When a (11-20)-oriented surface of KPbP (P63mc) (t_film = 4.1 Å) is calculated with GGA-PBEsol, the ionization potential is 3.12 eV.
When a (11-20)-oriented surface of RbAlPH (P63mc) (t_film = 4.0 Å) is calculated with HLE17, the ionization potential is 4.50 eV.
When a (11-20)-oriented surface of MgCd2Hg2Te5 (R3m) (t_film = 4.6 Å) is calculated with DFT-LDA, the ionization potential is 5.48 eV.
We ran r2SCAN meta-GGA on the (11-20) surface of Cd3Zn2S2Se3 (R3m) (8.2 Å film) and found that its ionization potential is 6.10 eV.
When the (11-20) surface of Li2TiN2 (P-3m1) (9.1 Å film) is calculated with HSE06 hybrid DFT, the ionization potential is 4.24 eV.
We ran DFT-LDA on a (001)-oriented surface of BiGaO3 (Pnma) (t_film = 10.8 Å) (remark: doubtful: the cells may differ in a second way, such as a distortion that only some of them made, so their differences needn't come from the stated change) and found that its ionization potential is 5.01 eV.
We ran HSE12s on a (110)-oriented surface of Rb2KOCl (Cmcm) (t_film = 3.9 Å) and found that its ionization potential is 2.73 eV.
We ran r2SCAN meta-GGA on neutral S_In (next to 1 Ga and 3 Se) in a sheet of In3GaSe3S (periodic cell with 32 atoms) (remark: doubtful) and found that its ionization potential is 6.00 eV.
We ran r2SCAN meta-GGA on a (010)-oriented surface of In2Al2PSb3 (Cm) (t_film = 4.4 Å) and found that its ionization potential is 5.36 eV.
When a (100)-oriented surface of PtGeS (Pca21) (t_film = 5.9 Å) is calculated with DFT-LDA, the ionization potential is 5.95 eV.
When a neutral Sn-on-Se antisite (next to 2 Ge and 1 Sn) in a sheet of Ge6SnSe8 (30-atom cell) is calculated with r2SCAN meta-GGA, the ionization potential is 5.03 eV.
We ran PBEsol+D3(BJ) on a (11-20)-oriented surface of Ca2LaBiO6 (R-3) (t_film = 9.0 Å) and found that its ionization potential is 5.35 eV.
We ran MS-B86bl on a freestanding sheet of HfPtS4 (C2/m) (layer count 2) and found that its ionization potential is 6.06 eV.
We ran HSE06 hybrid DFT on a (010)-oriented surface of MnSbSe2Br (Pnma) (t_film = 7.9 Å) (remark: not the ground state) and found that its ionization potential is 6.07 eV.
When a freestanding sheet of BiSbTe3 is calculated with r2SCAN meta-GGA (remark: doubtful), the ionization potential is 5.30 eV.
When a freestanding sheet of SiSb2Te4 (R-3m) (1-layer) is calculated with DFT-LDA, the ionization potential is 4.93 eV.